r2SCAN + defect scattering theory run on CoSi (P213), Re on Si's site (remark: not checked against measurements; only the initial slope, as a whole at.% may add far less; may not be converged with the cell's size) finished: dρ_0/dc (c → 0) = 539 μΩ cm per at.%
LDA run on anatase TiO₂ supercell of 16 formula units with 1 Ti replaced by Be and 1 O vacancy, most stable configuration found, fully relaxed cell, P1 symmetry, ideal anatase axes with a ≤ b (remark: the same calculation in r2SCAN+rVV10 missed its lab check; the cell is polar, so this may be a frozen ferroelectric's response) finished: soft-mode frequency ω_s in the a direction = 233 cm⁻¹, soft-mode frequency along the b axis = 258 cm⁻¹, soft-mode frequency ω_s in the c direction = 343 cm⁻¹, relative contribution of the soft mode to the lattice dielectric constant along a = 0.19, proportion of the ionic dielectric response along b arising from the soft phonon = 0.10, Δε_soft/ε_ion along c = 0.22
transition-state theory on r2SCAN+rVV10 run on bare copper(111), (cyclopentadienyl)tris(dimethylamido)hafnium adsorbed on a full inhibitor layer of HCOOH (bound by HCOOH → CHO2* + ½ H2; 6.7 per nm²), less one molecule per cell,, supercell area of 1.48 nm² (remark: not checked against measurements; the inhibitors move aside, over an unknown barrier; with estimated vibrations) finished: Arrhenius desorption activation energy of the intact molecule at 250 °C = 1.02 eV, log10 of the desorption prefactor of the molecularly adsorbed species in s⁻¹ at 250 °C = 19.5, log10 of the molecular desorption rate constant in s⁻¹ at 150 °C = 7.3, log10 of the molecular desorption rate constant in s⁻¹ at 250 °C = 9.7, log10 of the molecular desorption rate constant in s⁻¹ at 350 °C = 11.2
scalar-relativistic MP2 run on Cu–I pair (neutral atoms, isolated), lowest state identified, atoms colliding head-on, vs. initial relative kinetic energy (remark: not checked against measurements) finished: distance of closest approach r_0 at E = 1 eV = 1.761 Å, distance of closest approach r_0 at E = 3 eV = 1.691 Å, distance of closest approach r_0 at E = 10 eV = 1.543 Å, distance of closest approach r_0 at E = 30 eV = 1.343 Å, distance of closest approach r_0 at E = 100 eV = 1.094 Å, distance of closest approach r_0 at E = 300 eV = 0.875 Å
HSE06 run on m-zirconia, carbon at an interstitial site (Cᵢ), charge +1, spin 1/2, about C1 symmetry, nucleus: Zr with 7 O at 2.07 to 2.37 Å and 1 C at 2.34 Å, 2.34 Å from the atom with the most spin (remark: this charge is never the stable one; the isotropic part lacks core polarization) finished: ⁹¹Zr anisotropic hyperfine coupling constant b (A∥ = a + 2b) = -0.62 MHz
harmonic transition-state theory on r2SCAN+rVV10//rev-vdW-DF2 run on reaction Ru(CH2CHCHCH2)(PhEt)* → Ru(CH2CHCHCH2)* + PhEt* on Ru(10-11), PhEt: ethylbenzene (remark: the same calculation in rev-vdW-DF2 missed its lab check on barriers; the barrier may be too low, as DFT didn't follow the whole path; the barrier may be far too high, as the path may not begin at the reactant's lowest pose) finished: lg(k_fwd/s⁻¹) at 200 °C = 7.3, lg(k_fwd/s⁻¹) at 300 °C = 8.2, lg(k_fwd/s⁻¹) at 400 °C = 8.9, 300 °C reverse rate constant per site at unit coverages, log10(k/s⁻¹) = 4.8, log10 γ at 300 °C, γ = reaction probability per gas-surface collision = 0.0
scalar-relativistic CCSD(T) run on an isolated pair of neutral Cr and Ru atoms, lowest electronic state found, relative to the separate atoms (remark: not checked against measurements) finished: interaction potential at an internuclear distance of 0.3 Å = 7039.7 eV, interaction potential at an internuclear distance of 0.35 Å = 4705.5 eV, interaction potential at an internuclear distance of 0.4 Å = 3282.7 eV, interaction potential at an internuclear distance of 0.45 Å = 2354.7 eV, interaction potential at an internuclear distance of 0.5 Å = 1727.7 eV, interaction potential at an internuclear distance of 0.6 Å = 973.9 eV
HSE06 on r2SCAN+rVV10 geometries run on 5-layer stack of WSe2 in AbA BcB CbC AcA CbC stacking, bottom-up stacking notation, uppercase anions (remark: not checked against measurements) finished: calculated E_g = 1.63 eV
rev-vdW-DF2 on r2SCAN+rVV10 geometries run on Bi (single atom) / free-standing 1L h-BN with one V_B (remark: the same calculation in r2SCAN+rVV10 missed its lab check) finished: E_ads at the most favorable site, referenced to the isolated atom, positive for binding = 7.54 eV, lowest-energy-site energy with respect to an adatom on the pristine monolayer = -7.36 eV
r2SCAN run on melt-quenched amorphous InGaZnO₄ (quench rate 270 K/ps), Ga atom (bonded to 4 O; 3.93 Å from the defect) at an O vacancy holding two H (charge 0; as two H on metals; the missing O was bonded to 1 In, 1 Ga and 2 Zn; nearest metals Ga at 1.8 Å, Zn at 2.0 Å, In at 2.2 Å, Zn at 2.3 Å and In at 3.6 Å) (remark: not checked against measurements; a learned potential made the glass; with the core hole its sign may differ) finished: initial-state Ga 1s core-level binding energy shift relative to the Ga average in the defect-free film = -0.08 eV, Ga 1s binding energy shift in the initial-state approximation, relative to the same atom without the defect = 0.00 eV
r2SCAN run on PtAl (P2₁3), unsupported 0.34-nm-thick nanosheet with (110) faces, made, 6-layer slab, Al-terminated on both sides, surface layer 0.65 Å above the next Al/Pt layer before relaxation (remark: not checked against measurements) finished: energy per atom relative to the bulk crystal at 0 K = 0.929 eV atom⁻¹, excess energy per unit nominal surface area at 0 K = 1.77 J m⁻²
r2SCAN+rVV10 run on free-standing (001) slab of tetragonal (P42/nmc) Hf₀.₅Zr₀.₅O₂ with 4 cation layers, indexing cell: 3.6 × 3.6 × 5.2 Å, cation order: alternating Hf/Zr planes, adsorbates: none (remark: not checked against measurements; it may have no barrier to the lower form; only metastable) finished: specific surface energy (mean of both faces) = 1.68 J m⁻², E_rel (reference: bulk monoclinic P21/c) = 767.4 meV per cation, E_rel with respect to the lowest minimum located for this film = 22 meV per cation, magnitude of the vacuum potential step across the slab = 0.00 eV
LAK on r2SCAN geometries run on amorphous Ga-Zn oxide (Ga:Zn = 1:1), Ga atom (neighbours O at 1.81, 1.86 and 1.89 Å; nearest metal Zn at 2.54 Å; 2.2 Å from the defect) with the most spin in its sphere at an O vacancy holding one H (charge 0; as H on metal; the missing O was bonded to 1 Ga and 3 Zn; nearest metals Zn at 1.7 Å, Zn at 2.0 Å, Ga at 2.2 Å, Zn at 2.7 Å and Ga at 3.3 Å) (remark: not checked against measurements; a learned potential made the glass; the isotropic part lacks core polarization; this form is never the stable one in HSE06) finished: isotropic component of the ⁶⁹Ga hyperfine coupling tensor = 1511 MHz, ⁶⁹Ga hyperfine tensor principal component with the smallest absolute value = 1439 MHz, principal value of A(⁶⁹Ga) with the second-largest magnitude = 1447 MHz, largest-magnitude principal value of the ⁶⁹Ga hyperfine tensor = 1646 MHz
r2SCAN run on 4H-silicon carbide, silicon-hydrogen pair (Si(C)–Hᵢ), polytype 4H, total charge Q = +1, local symmetry Cs finished: length of the shortest H–Si bond at the defect center = 1.479 Å, total spin moment m_spin = 0 Bohr magnetons
CCSD(T)//PBE0-D3(BJ) run on the gas-phase reaction PdCp(allyl) + HF → Pd(allyl)F + CpH (remark: not checked against measurements) finished: reaction enthalpy at 298 K = 117.6 kJ mol⁻¹
HSE06 run on cubic boron arsenide (F4̄3m), boron-site cobalt (Co(B)), lowest formation energy configuration for each q (remark: not checked against measurements) finished: relaxation volume in charge state -1 with the Fermi level at the valence band maximum = 13.0 Å3, relaxation volume (charge state -1, electron reservoir at the CBM) = 14.0 Å3, formation energy shift per percent of tensile biaxial (001) strain, q = -1, at E_F = E_V = -179 meV/%, strain derivative of the defect formation energy under uniaxial tension along [110], charge state -1, Fermi level at the VBM = -88 meV/%